{"formula": "iridium oxide (IrO2)", "sg": "P42/mnm", "case": "(001) surface plane, 6.3 Å thick", "xc": "GGA-PBEsol", "mean nearest-neighbour distance [Å]": 1.909, "slab thickness d between the centres of the outermost atoms [Å]": 4.823, "smallest interatomic separation [Å]": 1.885}
{"formula": "tantalum diphosphide (TaP2)", "sg": "I4/mmm", "case": "neutral boron interstitial defect (B_{i}), supercell size: 27 atoms, chemical potential limit: P-rich", "xc": "MACE-MPA-0 (machine-learned potential)", "formation enthalpy [eV]": 2.5}
{"formula": "Sn4PbSe5", "sg": "I4/mmm", "xc": "DFT-LDA", "ΔHf [eV atom⁻¹]": -0.4}
{"formula": "AlGaNAs", "sg": "R3m", "case": "(11-20) surface plane, 7.1 Å thick", "xc": "GGA-PBE", "surface formation energy [J/m2]": 0.1}